Calculations on interstitial H complexed with B on the N site (H_i–B_N) in h-boron nitride (at the measured lattice, charge 0, spin 1/2, about Cs symmetry, nucleus: B with 1 H at 1.38 Å, 2 N at 1.43 Å and 1 B at 1.69 Å, 1.69 Å from the atom with the most spin) with DD-PBE0 on HSE06 geometries yield an isotropic hyperfine parameter a for ¹¹B of 122 MHz, an A_dip(¹¹B) (A∥ = A_iso + 2A_dip) of 20.3 MHz, a boron-11 quadrupole coupling constant (QCC) of 2.96 MHz and a local spin population from Voronoi analysis of 0.228 electrons.